Computed values

Pd-In compound Pd3In (Pm-3m, No. 221)
functional: HSE12
theoretical band gap: 0.00 eV